Computed values

B3LYP-D4/C-PCM with no outer waters predicts that [Al(HO2)(H2O)5]²⁺ in aqueous solution (octahedral, singlet, ligand bound by 1 O, protonated at O; ligand, in any protonation state: peroxide) has a d(Al–O_ligand) of 1.829 Å, a length of the shortest Al–OH₂ bond of 1.916 Å and a maximum Al–O(water) bond length of 1.939 Å.